First-principles data

We ran HSE06 on the point defect Mn_Si in β-SiC (3C polytype, charge -1, spin 2, about Cs symmetry, nucleus: Si with 4 C at 1.86 to 1.90 Å, 3.07 Å from the atom with the most spin, mean of 4 alike, the lower in isotropic coupling's size of 2 such) (remark: the isotropic part lacks core polarization) and found that its isotropic ²⁹Si hyperfine coupling a is -7.43 MHz and its axial ²⁹Si hyperfine coupling b (A∥ = a + 2b) is -0.58 MHz.

When the band of the rock of CH3 bonded to Si (mixed with the antisymmetric Si-C stretch of CH3 bonded to Si; the 3rd highest in wavenumber of 3 such; one mode per cell) at the reacting site before the step O-SiMe3* + WF6 → O-WF5* + SiMe3F (earlier: SiMe3(NMe2) binds at O-H and loses NMe2 as HNMe2) on α-cristobalite SiO₂(101) surface with 4.9 single silanol groups per nm² (1.6 nm² cell) is calculated with r²SCAN+rVV10 (remark: such values missed their lab check in r2SCAN+rVV10), the harmonic wavenumber is 694 cm-1 and the harmonic wavenumber with D in place of H is 558 cm-1.